Calculated properties

## anatase TiO2
DFT (r2SCAN) results
directionally averaged hole effective mass (harmonic mean): 1.470 m0
lab value: hole mass 0.8 m_e (anatase)

## MgZnSe2 [P3m1], under uniaxial strain of +1.5% in the [0001] direction
vdW-DF-C09 results
directionally averaged hole effective mass (harmonic mean): 0.399 m0